Calculations on tetragonal Ge1 Nb1 Y1 in I4/mmm with r²SCAN yield a magnetic moment of 0.00 μB/atom.

Calculations on Ta2Nb5W5 in C2/m with r²SCAN yield an elastic constant (C11) of 311 GPa, an elastic constant (C12) of 182 GPa, an elastic constant (C13) of 200 GPa, an elastic constant (C22) of 360 GPa, an elastic constant (C23) of 170 GPa and an elastic constant (C33) of 299 GPa.

With r²SCAN, we obtain for trigonal Co2 Mn1 in P3̄m1 a states at the Fermi level per eV per atom of its element (Mn 3d) of 0.35 and a states at the Fermi level per eV per atom of its element (Co 3d) of 0.57.

With r²SCAN+rVV10, we obtain for Rb2LiGaBi2 in Ibam an energy above hull of 0.0 meV/atom, a cohesive energy of 2.40 eV/atom, a density of 5.48 g/cm³ and a formation energy with spin-orbit coupling of -0.486 eV/atom.